Computed values

With PBEsol, we obtain for BaMg3La2 (#123) (-3% uniaxial deformation along [110]) a volume of 32.1 Å³/atom. With revTPSS, we obtain for Sn3Pb5 (#215) a volume of 39.3 Å³/atom. Calculations on V6IrGe (#200) with r2SCAN yield a formation energy per atom of -0.45 eV atom⁻¹. With r2SCAN, we obtain for BSbO4 (#216) an electron effective mass m* of 0.53 m0. Calculations on HfPtAg (#107) with OFR2 yield a volume of 17.3 Å³/atom. With vdW-DF-C09, we obtain for Zr2ZnN (#166) a formation energy per atom of -1.25 eV atom⁻¹. With r2SCAN+D3(BJ), we obtain for Ta2Pd (#129) a volume of 16.7 Å³/atom. With HSE12s, we obtain for SrPtAl (#189) a theoretical E_g of 0.00 eV. With HISS, we obtain for Co2Sn3 (#164) (keeping the Co2In3 lattice) a DOS within ~0.2 eV of E_F of 0.329 states/eV per atom. With r2SCAN, we obtain for Be3ZnS3Te (#160) an electron effective mass m* of 0.35 m0. Calculations on BaMgCu2P2 (#164) (biaxially strained by +1% in the (11-20) plane) with r2SCAN yield a volume of 19.0 Å³/atom. With PBEsol, we obtain for Y6Co4NiPd (#139) (uniaxially strained by +2.4% along [100], zero transverse strain) a DOS within ~0.4 eV of E_F of 0.629 states/eV per atom, a spin polarization near E_F of -5.54 %, a highest spin moment of any atom of 0.790 Bohr magnetons, a strain energy E_s of 4.492 meV/atom and an applied uniaxial stress (σ > 0 for tension) of 3.232 GPa.